{"compound": "BGaNP", "space_group": "P-6m2", "method": "optB86b-vdW", "m_h* (harmonic average over directions) [m₀]": 0.252}
{"compound": "Ca2O8P2Sr", "space_group": "R-3m", "method": "PBEsol+D3(BJ)", "remark": "doubtful", "m_h* (harmonic average over directions) [m₀]": 1.504}